CuSiO3 (Pmma)
functional: r2SCAN+rVV10
principal EFG component Vzz at the Cu site: -9.97 ×10²¹ V/m²
asymmetry parameter of the electric field gradient at Cu: 0.01
absolute value of the nuclear quadrupole coupling constant of copper: 53.0 MHz
highest-frequency Cu NQR line: 26.5 MHz
principal EFG component Vzz at the Si site: -2.11 ×10²¹ V/m²
asymmetry parameter of the electric field gradient at Si: 0.73

RbYI4 (C2/c)
functional: r2SCAN+rVV10
principal EFG component Vzz at the Rb site: 2.85 ×10²¹ V/m²
asymmetry parameter of the electric field gradient at Rb: 0.91
absolute value of the nuclear quadrupole coupling constant of rubidium: 9.21 MHz
highest-frequency Rb NQR line: 5.21 MHz
principal EFG component Vzz at the Y site: 2.17 ×10²¹ V/m²
asymmetry parameter of the electric field gradient at Y: 0.34

Ba3Bi2 (#164)
functional: r2SCAN+rVV10
principal EFG component Vzz at the Bi site: -0.42 ×10²¹ V/m²
asymmetry parameter of the electric field gradient at Bi: 0.00
absolute value of the nuclear quadrupole coupling constant of bismuth: 4.31 MHz
highest-frequency Bi NQR line: 0.719 MHz

FeCoAl12 (#38)
functional: r2SCAN meta-GGA
principal EFG component Vzz at the Fe site: 2.31 ×10²¹ V/m²
asymmetry parameter of the electric field gradient at Fe: 0.43
principal EFG component Vzz at the Co site: 1.79 ×10²¹ V/m²
asymmetry parameter of the electric field gradient at Co: 0.26
absolute value of the nuclear quadrupole coupling constant of cobalt: 18.2 MHz
highest-frequency Co NQR line: 3.86 MHz

Ba2Cu3AlGe4 (#115)
functional: r2SCAN meta-GGA
principal EFG component Vzz at the Ba site: 4.13 ×10²¹ V/m²
asymmetry parameter of the electric field gradient at Ba: 0.81
absolute value of the nuclear quadrupole coupling constant of barium: 23.6 MHz
highest-frequency Ba NQR line: 13.0 MHz
principal EFG component Vzz at the Al site: -0.97 ×10²¹ V/m²
asymmetry parameter of the electric field gradient at Al: 0.00

Y2MgRh4Si3 (P-4m2)
functional: r2SCAN meta-GGA
principal EFG component Vzz at the Y site: 3.61 ×10²¹ V/m²
asymmetry parameter of the electric field gradient at Y: 0.18
principal EFG component Vzz at the Mg site: 0.29 ×10²¹ V/m²
asymmetry parameter of the electric field gradient at Mg: 0.00
absolute value of the nuclear quadrupole coupling constant of magnesium: 1.39 MHz
highest-frequency Mg NQR line: 0.418 MHz

BaMoRuP2 (#119)
functional: r2SCAN meta-GGA
principal EFG component Vzz at the Ba site: -11.5 ×10²¹ V/m²
asymmetry parameter of the electric field gradient at Ba: 0.00
absolute value of the nuclear quadrupole coupling constant of barium: 65.8 MHz
highest-frequency Ba NQR line: 32.9 MHz
principal EFG component Vzz at the Mo site: 10.0 ×10²¹ V/m²
asymmetry parameter of the electric field gradient at Mo: 0.00

NH4HF2 (#53)
functional: r2SCAN+rVV10
principal EFG component Vzz at the N site: 0.06 ×10²¹ V/m²
asymmetry parameter of the electric field gradient at N: 0.85
absolute value of the nuclear quadrupole coupling constant of nitrogen: 0.030 MHz
highest-frequency N NQR line: 0.029 MHz

SrMnPu2N4 (Cmcm)
functional: r2SCAN meta-GGA
principal EFG component Vzz at the Sr site: -3.75 ×10²¹ V/m²
asymmetry parameter of the electric field gradient at Sr: 0.19
absolute value of the nuclear quadrupole coupling constant of strontium: 27.7 MHz
highest-frequency Sr NQR line: 4.60 MHz
principal EFG component Vzz at the Mn site: -3.13 ×10²¹ V/m²
asymmetry parameter of the electric field gradient at Mn: 0.87

Fr5CuO2Te (#123)
functional: r2SCAN+rVV10
principal EFG component Vzz at the Cu site: -10.8 ×10²¹ V/m²
asymmetry parameter of the electric field gradient at Cu: 0.00
absolute value of the nuclear quadrupole coupling constant of copper: 57.6 MHz
highest-frequency Cu NQR line: 28.8 MHz
principal EFG component Vzz at the O site: 5.68 ×10²¹ V/m²
asymmetry parameter of the electric field gradient at O: 0.00

Sr2Pd4InSn (#164)
functional: r2SCAN meta-GGA
principal EFG component Vzz at the Sr site: -7.39 ×10²¹ V/m²
asymmetry parameter of the electric field gradient at Sr: 0.00
absolute value of the nuclear quadrupole coupling constant of strontium: 54.5 MHz
highest-frequency Sr NQR line: 9.08 MHz
principal EFG component Vzz at the In site: 18.4 ×10²¹ V/m²
asymmetry parameter of the electric field gradient at In: 0.00

Ba2YS3 (C2/m)
functional: r2SCAN+rVV10
principal EFG component Vzz at the Y site: 1.07 ×10²¹ V/m²
asymmetry parameter of the electric field gradient at Y: 0.37

CaZrGe2O7 (C2)
functional: r2SCAN meta-GGA
principal EFG component Vzz at the Ca site: 5.33 ×10²¹ V/m²
asymmetry parameter of the electric field gradient at Ca: 0.58
absolute value of the nuclear quadrupole coupling constant of calcium: 5.26 MHz
highest-frequency Ca NQR line: 1.09 MHz
principal EFG component Vzz at the Zr site: -6.18 ×10²¹ V/m²
asymmetry parameter of the electric field gradient at Zr: 0.73

CsTl2MgCl5 (#71)
functional: r2SCAN+rVV10
principal EFG component Vzz at the Mg site: -0.157 ×10²¹ V/m²
asymmetry parameter of the electric field gradient at Mg: 0.81
absolute value of the nuclear quadrupole coupling constant of magnesium: 0.755 MHz
highest-frequency Mg NQR line: 0.206 MHz

TlMnGeCl6 (#149)
functional: r2SCAN+U+rVV10
principal EFG component Vzz at the Ge site: 0.048 ×10²¹ V/m²
asymmetry parameter of the electric field gradient at Ge: 0.01
absolute value of the nuclear quadrupole coupling constant of germanium: 0.227 MHz
highest-frequency Ge NQR line: 0.038 MHz
principal EFG component Vzz at the Cl site: 12.0 ×10²¹ V/m²
asymmetry parameter of the electric field gradient at Cl: 0.79

GaIrS3 (#11)
functional: r2SCAN+rVV10
principal EFG component Vzz at the Ga site: 11.1 ×10²¹ V/m²
asymmetry parameter of the electric field gradient at Ga: 0.68
absolute value of the nuclear quadrupole coupling constant of gallium: 45.8 MHz
highest-frequency Ga NQR line: 24.6 MHz

ScZrTi (#164)
functional: r2SCAN meta-GGA
principal EFG component Vzz at the Sc site: -1.20 ×10²¹ V/m²
asymmetry parameter of the electric field gradient at Sc: 0.00
absolute value of the nuclear quadrupole coupling constant of scandium: 6.40 MHz
highest-frequency Sc NQR line: 1.37 MHz
principal EFG component Vzz at the Zr site: 4.82 ×10²¹ V/m²
asymmetry parameter of the electric field gradient at Zr: 0.00

SrAuScSe3 (#11)
functional: r2SCAN meta-GGA
principal EFG component Vzz at the Sr site: 2.64 ×10²¹ V/m²
asymmetry parameter of the electric field gradient at Sr: 0.27
absolute value of the nuclear quadrupole coupling constant of strontium: 19.5 MHz
highest-frequency Sr NQR line: 3.23 MHz
principal EFG component Vzz at the Sc site: -1.29 ×10²¹ V/m²
asymmetry parameter of the electric field gradient at Sc: 0.73

La2Zn3 (#43)
functional: r2SCAN meta-GGA
principal EFG component Vzz at the La site: 9.52 ×10²¹ V/m²
asymmetry parameter of the electric field gradient at La: 0.49
absolute value of the nuclear quadrupole coupling constant of lanthanum: 47.4 MHz
highest-frequency La NQR line: 9.92 MHz

Ra2Fe(HP2O7)(P2O7) (#1)
functional: r2SCAN+U
principal EFG component Vzz at the Fe site: 1.47 ×10²¹ V/m²
asymmetry parameter of the electric field gradient at Fe: 0.34
principal EFG component Vzz at the H site: 1.84 ×10²¹ V/m²
asymmetry parameter of the electric field gradient at H: 0.18
absolute value of the nuclear quadrupole coupling constant of hydrogen: 0.127 MHz
highest-frequency H NQR line: 0.101 MHz

Tl3Sc2PaS6 (#12)
functional: r2SCAN+rVV10
principal EFG component Vzz at the Sc site: 0.57 ×10²¹ V/m²
asymmetry parameter of the electric field gradient at Sc: 0.03
absolute value of the nuclear quadrupole coupling constant of scandium: 3.04 MHz
highest-frequency Sc NQR line: 0.652 MHz

CrSeS (P21/m)
functional: r2SCAN+rVV10
principal EFG component Vzz at the Cr site: -0.80 ×10²¹ V/m²
asymmetry parameter of the electric field gradient at Cr: 0.17
absolute value of the nuclear quadrupole coupling constant of chromium: 2.91 MHz
highest-frequency Cr NQR line: 1.46 MHz
principal EFG component Vzz at the Se site: -5.56 ×10²¹ V/m²
asymmetry parameter of the electric field gradient at Se: 0.43

Mg2AuZn (#123)
functional: r2SCAN meta-GGA
principal EFG component Vzz at the Mg site: -0.09 ×10²¹ V/m²
asymmetry parameter of the electric field gradient at Mg: 0.11
absolute value of the nuclear quadrupole coupling constant of magnesium: 0.415 MHz
highest-frequency Mg NQR line: 0.124 MHz
principal EFG component Vzz at the Zn site: -0.15 ×10²¹ V/m²
asymmetry parameter of the electric field gradient at Zn: 0.15

Ca2La2Y (P-3m1)
functional: r2SCAN meta-GGA
principal EFG component Vzz at the Ca site: -0.45 ×10²¹ V/m²
asymmetry parameter of the electric field gradient at Ca: 0.00
absolute value of the nuclear quadrupole coupling constant of calcium: 0.441 MHz
highest-frequency Ca NQR line: 0.095 MHz
principal EFG component Vzz at the La site: -1.61 ×10²¹ V/m²
asymmetry parameter of the electric field gradient at La: 0.00

GdCu2Si2 (#139)
functional: r2SCAN meta-GGA
principal EFG component Vzz at the Gd site: 2.97 ×10²¹ V/m²
asymmetry parameter of the electric field gradient at Gd: 0.00
absolute value of the nuclear quadrupole coupling constant of gadolinium: 91.2 MHz
highest-frequency Gd NQR line: 45.6 MHz
principal EFG component Vzz at the Cu site: -1.46 ×10²¹ V/m²
asymmetry parameter of the electric field gradient at Cu: 0.01

Nb3GaN (#63)
functional: r2SCAN meta-GGA
principal EFG component Vzz at the Ga site: -3.81 ×10²¹ V/m²
asymmetry parameter of the electric field gradient at Ga: 0.52
absolute value of the nuclear quadrupole coupling constant of gallium: 15.8 MHz
highest-frequency Ga NQR line: 8.22 MHz
principal EFG component Vzz at the N site: -1.65 ×10²¹ V/m²
asymmetry parameter of the electric field gradient at N: 0.71

FeNiIr4Ga2 (#123)
functional: r2SCAN meta-GGA
principal EFG component Vzz at the Fe site: 0.19 ×10²¹ V/m²
asymmetry parameter of the electric field gradient at Fe: 0.00
principal EFG component Vzz at the Ni site: -3.92 ×10²¹ V/m²
asymmetry parameter of the electric field gradient at Ni: 0.00
absolute value of the nuclear quadrupole coupling constant of nickel: 15.3 MHz
highest-frequency Ni NQR line: 7.67 MHz

AcMo(PO4)2 (#147)
functional: r2SCAN+U
principal EFG component Vzz at the Ac site: -15.6 ×10²¹ V/m²
asymmetry parameter of the electric field gradient at Ac: 0.00
principal EFG component Vzz at the Mo site: -4.73 ×10²¹ V/m²
asymmetry parameter of the electric field gradient at Mo: 0.00
absolute value of the nuclear quadrupole coupling constant of molybdenum: 2.52 MHz
highest-frequency Mo NQR line: 0.755 MHz

La4Mg3Rh2 (#10)
functional: r2SCAN meta-GGA
principal EFG component Vzz at the Rh site: 11.4 ×10²¹ V/m²
asymmetry parameter of the electric field gradient at Rh: 0.85

Ca3Cu2V3O12 (I41/acd)
functional: r2SCAN+U
principal EFG component Vzz at the Cu site: 12.1 ×10²¹ V/m²
asymmetry parameter of the electric field gradient at Cu: 0.82
absolute value of the nuclear quadrupole coupling constant of copper: 64.5 MHz
highest-frequency Cu NQR line: 35.7 MHz

Nb3O7F (#65)
functional: r2SCAN meta-GGA
principal EFG component Vzz at the F site: 10.0 ×10²¹ V/m²
asymmetry parameter of the electric field gradient at F: 0.11

FrCs8 (#139)
functional: r2SCAN meta-GGA
principal EFG component Vzz at the Fr site: 0.99 ×10²¹ V/m²
asymmetry parameter of the electric field gradient at Fr: 0.00